VAl2Fe in I-4m2, tetragonal; SevenNet-0 (machine-learned potential); energy relative to the I4/mmm order -47.04 meV/atom